First-principles data

PBEsol predicts that Hg₆Se₄TeS (C222) has a formation energy of -0.18 eV per atom.

HSE06 predicts that TiGe₂ (I4/mmm) has a formation energy of -0.23 eV per atom.

LDA predicts that W3MoO12 (I4mm) has a formation energy of -2.44 eV per atom.

BLYP predicts that InAl₃N₂Sb₂ (Cmm2) (remark: doubtful: it includes the strain energy of another functional's geometry) has a formation energy of -0.42 eV per atom.

MS1 gives MgMn₂Rh₃ (P4/mmm) (remark: doubtful: it includes the strain energy of another functional's geometry) a formation energy of -0.41 eV per atom.

r²SCAN+SOC predicts that K2TiWN4 (I-4) has a formation energy of -0.98 eV per atom.

PET-OMat-S (machine-learned potential) predicts that Mg₂Hg₂S₃Te (Pmmm) has a formation energy of -0.54 eV per atom.

HSE06 predicts that LaLu5IrS2 (Amm2) (remark: doubtful: it includes the strain energy of another functional's geometry) has a formation energy of -0.91 eV per atom.

mBEEF gives Sr₂ScInTe₄ (P2/m) a formation energy of -1.34 eV per atom.

r2SCAN predicts that PdSnS₂Te (C2/m) (remark: doubtful: it includes the strain energy of another functional's geometry) has a formation energy of -0.38 eV per atom.

r2SCAN predicts that Zr₅In₂C₃ (R3̄m) has a formation energy of -0.92 eV per atom.

r2SCAN predicts that IrCo4Ni2 (R3m) (remark: doubtful: it includes the strain energy of another functional's geometry) has a formation energy of 0.06 eV per atom.